First-principles data

Compound  Space group  Case  Method  Remark  Result
orthorhombic Al4CuRuW2  Pmm2  neutral Cu antisite on the W site (12-fold site), relative to the pure elements, supercell of 32 atoms  AM05  doubtful: it includes the strain energy of another functional's geometry  E_f -0.2 eV
Ta6FeRu  C2/m  -  HSE06  -  average volume per atom 16 Å³/atom
SrYAuSe3  P21/m  (010) surface, 8.2 Å film  HSE06  -  average nearest-neighbor distance 2.642 Å; film thickness (nucleus to nucleus) 7.088 Å; smallest interatomic separation 2.442 Å
La3Cu4In4  I-43m  -  PET-OMat-S (machine-learned potential)  -  average volume per atom 23 Å³/atom